Calculated properties

Formula & Symmetry & Functional & V/N [Å³/atom] \\
\hline
Mg5CrAs4 & P21/m & r2SCAN+rVV10 & 22.2 \\
Li2Rh2Zn2B (lithium rhodium zinc boride) & I4/mmm & r2SCAN & 15.7 \\
IrO3 & Cmcm & r2SCAN+rVV10 & 11.8 \\
LaMnGa intermetallic & P4/nmm & r2SCAN & 23.6 \\
CaB2H8 & Fddd & r2SCAN & 11.5 \\
Mn6W2O9 (manganese tungsten oxide) & P-31m & r2SCAN+U & 11.5 \\
CrMnAsF & P2/m & r2SCAN+rVV10 & 14.7 \\
(SCl3)(ICl4) & P1 & HSE06+D3 & 28.7 \\
Cu2RuO3 (copper ruthenium oxide) & P-1 & r2SCAN & 11.4 \\
Dy2MoO5 & P2/m & r2SCAN & 13.1 \\
Mn4CuAl4Ge (manganese copper aluminum germanide) & P4/m & r2SCAN & 13.7 \\
Mn2CrSbS6 & C2/c & r2SCAN+rVV10 & 20.3 \\
YGaMoO6 (yttrium gallium molybdenum oxide) & P21/c & r2SCAN+rVV10 & 12.2 \\
CoRh3O6 & R-3m & r2SCAN+U & 11.0 \\
Hf3Pd4Ge (hafnium palladium germanide) & Im-3m & r2SCAN-L & 17.8 \\
InGaS3 (indium gallium sulfide) & Cc & r2SCAN & 24.6 \\